[r2SCAN+rVV10] Sc₂AsSe (P6₃/mmc): ρ = 4.96 g/cc, energy above the convex hull of competing phases = -11 meV per atom, E_coh per atom = 5.34 eV/atom, Fermi-level density of states = 0.52 per eV per atom
[DFT (r2SCAN)] Sm2Co2Cl (R-3m): ρ = 6.95 g/cc, energy above the convex hull of competing phases = -36 meV per atom, Fermi-level density of states = 0.62 per eV per atom
[DFT (r2SCAN)] SrPrCu₂Ge₂ (P3̄m1): ρ = 6.21 g/cc, energy above the convex hull of competing phases = -6 meV per atom, Fermi-level density of states = 0.32 per eV per atom
[r2SCAN+rVV10] Zr₅CuBi₃ (P6₃/mcm): ρ = 9.77 g/cc, energy above the convex hull of competing phases = -70 meV per atom, E_coh per atom = 5.14 eV/atom, Fermi-level density of states = 0.49 per eV per atom
[HSEsol] Cu16OsMo7O32 (P1): ρ = 5.41 g/cc, energy above the convex hull of competing phases = 74 meV per atom
[rev-vdW-DF2] Mo₂Te₃Se (P3m1): ρ = 7.52 g/cc, energy above the convex hull of competing phases = 19 meV per atom
[DFT (r2SCAN)] CrIr₅ (Cmmm): ρ = 20.13 g/cc, energy above the convex hull of competing phases = 22 meV per atom, E_coh per atom = 6.67 eV/atom, Fermi-level density of states = 0.75 per eV per atom
[DFT (r2SCAN)] RbAg₂In₃ (Cmcm): ρ = 6.65 g/cc, energy above the convex hull of competing phases = 20 meV per atom, E_coh per atom = 2.43 eV/atom, Fermi-level density of states = 0.46 per eV per atom
[DFT-PBEsol] Mn₅SiB₂ (I4/mcm): ρ = 7.09 g/cc, energy above the convex hull of competing phases = 42 meV per atom, Fermi-level density of states = 0.92 per eV per atom
[r2SCAN+rVV10] Ga2SiS (I-42d): ρ = 3.89 g/cc, energy above the convex hull of competing phases = 55 meV per atom, E_coh per atom = 3.81 eV/atom
[r2SCAN+rVV10] hexagonal Bi2Ge2Te5 (P-3m1): ρ = 7.14 g/cc, energy above the convex hull of competing phases = 35 meV per atom, E_coh per atom = 3.01 eV/atom; vs observed: density = 7.28 g/cm³ (trigonal, 87 K, calculated from lattice parameters)
[r2SCAN+rVV10] SrAg₂SiSe₄ (I222): ρ = 5.47 g/cc, energy above the convex hull of competing phases = -2 meV per atom, E_coh per atom = 3.85 eV/atom